Computed values

formula & space group & system & method & result \\
\hline
MoN & Pnma & substitutional iron on the nitrogen site & r²SCAN & Bader charge of Fe -0.45 e; magnetic moment of Fe 0.6 μB; relaxation volume 8.4 Å³; shortest Fe-Mo distance 2.23 Å; shortest Fe-N distance 2.88 Å \\
Ta4N3 & I4/mmm & iron diffusing interstitially, vacancy-ordered B1 superstructure & r²SCAN & Bader charge of Fe (in the lowest state) -1.35 e; magnetic moment of Fe (in the lowest state) 0 μB; relaxation volume (in the lowest state) 11.4 Å³; shortest Fe-Ta distance (in the lowest state) 2.19 Å \\